1. C6H8FNTe2 in P41: HSE06+D3 calculated band-gap energy 2.7 eV
2. PbHg2SnS4 in Pmmm: PBEsol calculated band-gap energy 0.0 eV
3. K2ZrPoO6 in #225: HSE06 calculated band-gap energy 2.3 eV
4. In8As7Sb in P-4m2: r2SCAN calculated band-gap energy 0.0 eV
5. C10H8BCl2N2 in #2: HISS calculated band-gap energy 0.3 eV
6. SiCl3 in R-3, at 0.5 GPa: TASK calculated band-gap energy 6.4 eV
7. ordered CdMnS0.5Se1.5 in #1, -1.2% strain applied along the [001] axis: GW (G0W0@r²SCAN) calculated band-gap energy 2.3 eV
8. Nb2S2SeTe in Pm: HSE06 calculated band-gap energy 0.0 eV
9. NaCl-type ScP: WC+SOC calculated band-gap energy 0.0 eV [expt.: band gap = 1.1 eV]
10. HgSnSeTe in #186: LDA calculated band-gap energy 0.2 eV
11. NaIn4I5 in R-3m: PBE0 calculated band-gap energy 2.6 eV
12. Mg6S5Te in #146: HSE06 calculated band-gap energy 3.7 eV
13. CaAgSn2 in P4/nmm: HSE06 calculated band-gap energy 0.0 eV
14. Ag3Mn3VS8 in #166, same cell size and shape as Ag3Mn3VSe8: HLE17 calculated band-gap energy 0.0 eV
15. Sr3Rh7Cu2 in R-3m: HSE06 calculated band-gap energy 0.0 eV
16. Pb3Se2Te in #157: N12 calculated band-gap energy 1.3 eV